First-principles data

[r²SCAN] ScZrZn4 (Immm): unscreened Drude plasma energy = 4.35 eV, lowest of the three principal unscreened plasma energies = 4.02 eV, lowest plasmon energy = 14.78 eV, quasi-static Q_LSPR (−ε1/ε2) at 633 nm = 0.36, percentage of solar radiation absorbed by an opaque slab = 44 %, visible light transmission (VLT) through a 10 nm film = 38 %
[r²SCAN] Sc2PdAl3 (R-3m): ħω_p = 4.40 eV, vF,rms = 4.56 ×10⁵ m/s, product of resistivity and mean free path = 12.4 ×10⁻¹⁶ Ω m², lowest free-carrier plasma energy = 4.29 eV, ħω_p (max) = 4.62 eV, figure of merit ρλ along the optimal transport axis = 10.9 ×10⁻¹⁶ Ω m²
[r2SCAN+U] bismuth nickel manganese oxide (Bi2NiMnO6) (R3): mean atomic spin moment of nickel including its induced spin density = 2 Bohr magnetons, mean atomic spin moment of manganese including its induced spin density = 3 Bohr magnetons
[r²SCAN] Ti2AgZn (P4/mmm): avg. Im ε_inter for λ from 800 to 2500 nm = 31
[r²SCAN] PdGe4 (Ccce): Pd 4d partial density of states at the Fermi level per eV per Pd atom = 0.16, Ge 4s partial density of states at the Fermi level per eV per Ge atom = 0.051, Ge 4p partial density of states at the Fermi level per eV per Ge atom = 0.25
[r2SCAN shifted to the HSE06 gap] NaLiAlF5 (C2/c): direct optical absorption onset E_onset at 1 μm⁻¹ = 9.85 eV, calculated absorption onset energy minus bandgap = 0.43 eV, direct optical absorption onset E_onset at 10 μm⁻¹ = 10.30 eV, direct absorption coefficient at 589 nm = 0.00 per μm, ideal solar cell efficiency η (thickness L = 0.5 μm, direct absorption) = 0.0 %
[r2SCAN shifted to the HSE06 gap] Pb2EuSbO6 (R-3): long-wavelength limit of the optical refractive index n∞ = 2.18, ion-clamped dielectric constant = 4.74, index of refraction n for 589 nm light = 2.28, Δn (long-wavelength limit) = 0.023, 589 nm birefringence = 0.057, direct optical absorption onset E_onset at 1 μm⁻¹ = 2.61 eV
[HSE06] Ba2Eu2Sb2O (I4/mmm): calculated energy band gap = 0.28 eV